crystal & symmetry & system & experiment & method & remark & result \\
\hline
HfZr2Si3N8 & P1 & - & - & PBE & doubtful: it includes the strain energy of another functional's geometry & formation energy -1.05 eV atom⁻¹ \\
TaVN2 & P321 & - & - & PBEsol & - & DOS near E$_{F}$ (about ±0.4 eV) 0.238 states/eV per atom \\
Ge$_{5}$Si & Imm2, No. 44 & (010)-oriented surface, 6.1 Å film, hydrogen-capped & - & PBE & - & IP 4.75 eV \\
PdFe & R$\bar{3}$m, No. 166 & (11$\bar{2}$0)-oriented surface, 4.1 Å film & - & PBE & - & WF 4.50 eV \\
NiLiSSe & P3m1, No. 156 & (11$\bar{2}$0)-oriented surface, 5.2 Å film & - & PBEsol & - & surface energy 0.71 J/m² \\
1T-HfSe2 & P-3m1 & sheet, 2 layers & - & LDA & - & energy of cleavage 0.31 J/m² \\
ordered CrI$_{1.5}$Br$_{1.5}$ & - & two-dimensional crystal & - & RPBE+U & doubtful & electron affinity 5.04 eV \\
β-GaInO$_{3}$ & - & (100)-oriented surface, 6.3 Å film & bulk GaInO3 (β-Ga2O3 type, C2/m): band gap = 3.3 eV (approximate) & HSE06@PBE & doubtful: differences from other cells or methods may come from unequal k-meshes, smearings or other settings & theoretical E$_{g}$ 3.57 eV \\
ThPd$_{2}$H$_{2}$ & P6/mmm & - & - & r2SCAN & - & cell parameter a 4.651 Å; lattice parameter c 3.622 Å; ρ$_{calc}$ 10.94 g/cm^3; average distance from each atom to its closest neighbor 1.986 Å; minimum interatomic distance 1.811 Å \\
In3AsSb2 & Cm & under +2.25% of biaxial strain in the (001) plane & - & PBEsol & - & cell parameter a 7.725 Å; cell length b 13.84 Å; lattice parameter c 4.615 Å \\
GaIn$_{5}$Se$_{6}$ & Cm, No. 8 & two-dimensional crystal, 1 layer & - & r2SCAN+D3(BJ) & doubtful & electron affinity 4.15 eV \\
ordered W$_{0.5}$Mo$_{0.5}$Si$_{2}$ & C2/m, No. 12 & - & - & PBEsol & doubtful: it includes the strain energy of another functional's geometry & formation energy -0.52 eV atom⁻¹ \\
2H-WSSe & P6$_{3}$mc, No. 186 & two-dimensional crystal, 4 layers & - & MS2 & doubtful & WF 3.35 eV \\
LaTaO4 & Cmc21 & (010) surface, 15.0 Å film & - & PBE & - & IP 6.14 eV \\
ZrHf$_{3}$C$_{2}$N$_{2}$ & Pm, No. 6 & V$_\text{Zr}$[0] defect, 32-atom cell & - & LDA & - & DOS near E$_{F}$ (about ±0.4 eV) 0.177 states/eV per atom \\
NbSSe & - & two-dimensional crystal & - & LDA & doubtful & DOS near E$_{F}$ (about ±0.4 eV) 0.657 states/eV per atom \\
CoAl3 & P4/mmm & (110) surface, 3.9 Å film & - & PBE & - & average distance from each atom to its closest neighbor 2.535 Å; film thickness (nucleus to nucleus) 2.070 Å; minimum interatomic distance 2.453 Å \\
B2 AgSc & - & (110)-oriented surface, 12.2 Å film & - & PW91 & - & WF 3.13 eV \\
MgCdZn2S4 & R3m & - & - & PBEsol & - & m$_{e}$* 0.17 mₑ \\
Sc$_{2}$S$_{2}$Se & I$\bar{4}$m2, No. 119 & (100)-oriented surface, 5.7 Å film & - & HSE06+D3(BJ) & doubtful: the run may have ended in a false, metastable or unconverged electronic or spin state & electron affinity 5.21 eV \\
Si & - & (001)-oriented surface, 17.8 Å film, hydrogen-capped & - & HSEsol & - & IP 5.27 eV \\
SnLi$_{2}$N$_{2}$ & P$\bar{3}$m1, No. 164 & - & - & PET-OMAD-S (machine-learned potential) & - & average volume per atom 10.0 Å³ per atom \\
tetragonal BaO2 & I4/mmm & (001) surface, 6.9 Å film & - & MS2 & - & IP 4.56 eV \\
Mo$_{2}$Ti & P2$_{1}$/m, No. 11 & - & - & PBE & - & theoretical E$_{g}$ 0.00 eV \\